Calculated properties

intermetallic Sr2Pd3 [C2/c] was studied in PBEsol, where its electronic density of states near the Fermi level (within about 0.4 eV) equals 0.322 states/eV per atom. A Zn-for-Cr substitution in CrSbSe3 [Pnma] (1 in 8) was studied in mBEEF, where its cell spin magnetic moment equals 20.01 μB and its maximum local spin moment equals 3.209 μB. A neutral H vacancy in K3H2F [I4/mmm] (30-atom cell, from the pure elements) was studied in AM05 (remark: doubtful: it includes the strain energy of another functional's geometry), where its E_form equals 1.3 eV. Within HISS, a Ga-for-Al substitution (site 1 of 2) in intermetallic YNi2Al3 [P6/mmm] (1 in 18) is found to have an electronic density of states near the Fermi level (within about 0.4 eV) of 0.329 states/eV per atom. Within HSEsol, the (010) LaAsS surface [Pnma] (3.9 Å film) is found to have a computed electronic band gap of 0.0 eV. Within HSE06, the (100) surface of CaLa2ThN4 [I4/mmm] (12.8 Å film) is found to have an average nearest-neighbor distance ⟨dNN⟩ of 2.431 Å, a film thickness (nucleus to nucleus) of 10.30 Å and a smallest interatomic separation of 2.346 Å. Neutral antisite Ti on the Mo sublattice in tungsten titanium molybdenum sulfide (WTiMo2S8) [Imm2] (24-atom cell) was studied in HSEsol, where its electronic density of states near the Fermi level (within about 0.4 eV) equals 0.347 states/eV per atom. The (110) surface plane of lithium chloride (LiCl) [P4_2/mnm] (11.6 Å film) was studied in LDA (remark: doubtful: it includes the strain energy of another functional's geometry), where its surface energy per unit area equals 0.6 J/m2. The (010) surface of YPdGa2 [Cmcm] (15.0 Å film) was studied in PBEsol, where its electronic density of states near the Fermi level (within about 0.2 eV) equals 0.504 states/eV per atom. A neutral Co vacancy defect in intermetallic TiFeCoGa [F-43m] (32-atom cell) was studied in r2SCAN, where its electronic density of states near the Fermi level (within about 0.4 eV) equals 0.398 states/eV per atom. A neutral Ba vacancy in BaAu2SiSe4 [I222] (32-atom cell) was studied in rev-vdW-DF2, where its computed largest energy gap near the Fermi level equals 0.891 eV and its computed gap between the highest occupied and lowest unoccupied levels equals 0.000 eV. Within r²SCAN+D3(BJ), neutral antisite Rb on the K sublattice in rubidium potassium magnesium hydride (RbKMgH4) [I4mm] (63-atom cell, from the pure elements) is found to have an E_form of 0.1 eV. potassium indium telluride (KInTe2) [I4/mcm] was studied in PBEsol, where its Hill-averaged shear modulus GH equals 11.72 GPa, its polycrystalline Young's modulus (Hill) equals 29.23 GPa, its elastic stiffness constant C11 equals 32.01 GPa, its elastic stiffness constant C12 equals 12.40 GPa, its elastic stiffness constant C13 equals 8.34 GPa and its elastic stiffness constant C33 equals 53.98 GPa. Mn3Fe4Co2Ni [Pmmm] was studied in PBEsol (remark: doubtful), where its electronic density of states near the Fermi level (within about 0.2 eV) equals 1.308 states/eV per atom, its spin polarisation in the vicinity of the Fermi level equals -7.60 %, its Hill-averaged shear modulus GH equals 138.9 GPa, its polycrystalline Young's modulus (Hill) equals 334.4 GPa, its maximum local spin moment equals 1.657 μB and its VRH Poisson's ratio equals 0.204. A Ga-for-Cu substitution in copper lead fluoride (CuPbF6) [P-1] (1 in 4) was studied in PBEsol+U (remark: doubtful), where its computed largest energy gap near the Fermi level equals 0.805 eV. Within HSE06, N substituting for O (next to 2 Pb) in K2PbO3 [Cmc21] (1 in 18) is found to have an energy of substitution of 4.7 eV. Within optB86b-vdW, the (100) surface plane of calcium iridium platinum silicide (CaIrPtSi2) [P4/nmm] (8.2 Å film) is found to have a workfunction of 4.3 eV. Within PBEsol, intermetallic Co3GaAl3 [R-3m] is found to have an average volume per atom of 13 Å3/atom. A Pb-for-Nb substitution (5-fold site) in γ-Nb4N3 [I4/mmm] (12.5% Pb) was studied in r2SCAN, where its electronic density of states near the Fermi level (within about 0.4 eV) equals 0.415 states/eV per atom. An As-for-S substitution (site 1 of 3) in orthorhombic Cu2ZnGeS4 (1 in 16) was studied in r2SCAN, where its lattice parameter along the a axis equals 7.392 Å, its cell parameter along the b axis equals 6.525 Å, its lattice constant c equals 6.206 Å, its ⟨dNN⟩ (dopant site, 4-fold coordination) equals 2.354 Å and its relative change in volume per atom equals 0.966 %. A neutral Co vacancy defect in intermetallic Co3Ni [P6_3/mmc] (24-atom cell) was studied in r2SCAN, where its electronic density of states near the Fermi level (within about 0.4 eV) equals 0.769 states/eV per atom, its spin polarisation in the vicinity of the Fermi level equals -65.55 %, its cell spin magnetic moment equals 35 μB and its maximum local spin moment equals 1.975 μB. Within r²SCAN+D3(BJ)-ATM, the (010) surface of Sc2Se3 [P21/m] (3.8 Å film) is found to have a CBM depth below vacuum of 4.2 eV. Neutral antisite Mg on the Ni sublattice in intermetallic Mg4NiCu2 [R-3m] (28-atom cell, from the pure elements) was studied in LDA (remark: doubtful: it includes the strain energy of another functional's geometry), where its E_form equals 0.3 eV. An I-for-Te substitution in cesium lead telluride (Cs2PbTe2) [C2/c] (1 in 12) was studied in r²SCAN+rVV10, where its computed largest energy gap near the Fermi level equals 0.641 eV and its computed gap between the highest occupied and lowest unoccupied levels equals 0.641 eV. An In-for-Ti substitution in D022 TiAl3 (1 in 16) was studied in PBEsol, where its electronic density of states near the Fermi level (within about 0.4 eV) equals 0.451 states/eV per atom. Ag2AlBO4 [I-4] was studied in r²SCAN+rVV10, where its ΔEf equals -1.9 eV/atom. A (001) film of TiNiAl2 (about 12 Å thick (on the ordered crystal's own axes), with Ag for the outermost Al) was studied in HSE06, where its electronic density of states near the Fermi level (within about 0.2 eV) equals 0.322 states/eV per atom. The neutral C interstitial in intermetallic ZrPtIn5 [P4/mmm] (28-atom cell) was studied in r²SCAN+SOC, where its electronic density of states near the Fermi level (within about 0.4 eV) equals 0.376 states/eV per atom. A neutral Sr vacancy defect (site 1 of 2) in Sr3GeSe4 [Pmn2_1] (32-atom cell, from the pure elements) was studied in SevenNet-0 (machine-learned potential), where its E_form equals 4.2 eV. Within PBEsol, the (11-20) surface plane of copper indium sulfide (CuInS2) [R3m] (3.9 Å film) is found to have an ionization potential of 5.4 eV. In experiments on CuInS2 (I-42d), the ionisation energy is 5.05 eV. Within HSE06, a neutral Te vacancy (site 2 of 2) in Zn5S2SeTe2 [R3m] (40-atom cell, from the pure elements) (remark: doubtful: it includes the strain energy of another functional's geometry) is found to have an E_form of 2.9 eV. Within PBEsol, Ti4N4SO [Cm] is found to have a total (electronic + ionic) dielectric constant of 13.